formula, space group, system, functional, remark, result
HfZrO4, Pc, "Al on Hf's site next to N on O's site, polar orthorhombic phase, Hf and Zr in alternate (001) planes, charge +3, spin 1/2, on the O site with 2 Hf and 1 Zr at a mean 2.11 Å, about C1 symmetry, nucleus: Zr with 7 O at 2.05 to 2.32 Å, 3.11 Å from the atom with the most spin", r2SCAN on HSE06 geometries, the isotropic part is numerically unsure by about 3 MHz; the isotropic part lacks core polarization; in a test radical the isotropic part was over 25% off the all-electron value, a_iso(⁹¹Zr) -13.8 MHz
otherwise clean Si(001)-2×1 with one Ge atom occupying the closest equivalent top site that is not bonded to the site, -, "reaction SiH2Cl* → SiH2* + Cl* (decomposition of an adsorbed fragment; the group's Cl moves to a surface Si atom that is three or more bonds from its site, and its Si atom bonds to a surface Si atom that is two bonds from its site) at the two atoms of one dimer (Si-SiH2Cl and Si-Cl), surface supercell of 2.36 nm²", transition-state theory on r2SCAN+rVV10, "this method missed its lab check on barriers; a state with two lone dangling bonds may have a lower, spin-polarized form; the reference surface relaxed to a lower form", "decadic logarithm of the kinetic constant for passing over the barrier, k in s⁻¹, at 400 °C 7.8; decadic logarithm of the kinetic constant for passing over the barrier, k in s⁻¹, at 600 °C 8.8; decadic logarithm of the kinetic constant for passing over the barrier, k in s⁻¹, at 800 °C 9.4; decadic logarithm of the kinetic constant for passing over the barrier, k in s⁻¹, at 1000 °C 9.8"
heavily sulfur-doped 4H-SiC (P6_3mc) with 1.56% silicon-site substitution (7.6×10²⁰ cm⁻³), -, "neutral charge state, periodic dopant images, hexagonal site coordinated by 4 C, cell held at the pristine r2SCAN lattice, point symmetry m (Cs), SOC neglected", LAK on r2SCAN geometries, "not checked against measurements; another form is close in energy, and other methods may prefer it", calculated mean energy of the in-gap dopant band (VBM = 0) 1.25 eV; calculated in-gap impurity band minimum (energy above the VBM) 1.14 eV; calculated upper limit of the impurity-induced band of gap states above the valence band maximum (VBM) 1.32 eV; filling fraction of the dopant-induced band in the gap 100 %; degree of localisation on S of the impurity band in the gap 23 %; contribution from the neighbours of S to the impurity band in the band gap 41 %
O_i in a-In-Ga-Zn-O (In:Ga:Zn = 3:1:1), -, "site where the defect of charge 0 relaxes into a peroxide species, one O with Zn and Ga neighbors at 1.97 and 2.04 Å, its partner with In neighbors at 2.09 and 2.19 Å", r²SCAN, "a learned potential made the glass; not checked against measurements, and a related check on crystals missed; the RPA puts such levels lower in energy; one site in one model; includes a lasting rearrangement of the glass", (0/-2) level's depth below the conduction band minimum 0.41 eV
β-silicon nitride, "P63/m, no. 176", "point defect Ag(Si), charge -2, spin 1/2, about Cs symmetry, nucleus: N with 2 Si at 1.65 Å and 1 Ag at 2.05 Å, 2.05 Å from the atom with the most spin", PBEsol on HSE06 geometries, -, ¹⁴N Fermi contact hyperfine constant 16.6 MHz; axial part b of the ¹⁴N hyperfine interaction (A∥ = a_iso + 2b) 4.95 MHz; CQ(¹⁴N) -1.86 MHz; atomic spin population (Voronoi partitioning) 0.105 electrons
"Mo(CO)5 + H2S → MoH(SH)(CO)5 (gas phase, oxidative addition)", -, -, transition-state theory with Eckart tunneling on ωB97M-V//ωB97X-D3(BJ), "this method missed its lab check on rates; overstated, as the saddle lies below the reactants; may be far slower at low pressure", log10 k_HPL at 100 °C (k in cm³/molecule/s) -13.0; log10 k_HPL at 200 °C (k in cm³/molecule/s) -12.9; log10 k_HPL at 300 °C (k in cm³/molecule/s) -12.9; log10 k_HPL at 400 °C (k in cm³/molecule/s) -12.8
bare W(110), -, "band of the wag of CH2 bonded to C and S (mixed with the rock of CH3 bonded to C; one mode per cell) at the reacting site after the step EtSH → SEt* + H* (EtSH dissociates at a bond to H), 1.1 nm² cell", GGA-PBEsol, not checked against measurements; the product may have lower forms, "infrared intensity I⊥ (per cell, field perpendicular to the surface plane) 7.9 km/mol"
the aqueous cleavage of the Si-N bond of Si(NHSiH3)F2-NHSiH3 (a cluster model of silicon nitride) by H3PO4, -, "3 further explicit waters, etchant at 1 mol/L, associative path", ωB97M-V/SMD//B3LYP-D4, this method missed its lab check, electronic energy of adduct IM1 with respect to the separated reactants -39.8 kJ mol⁻¹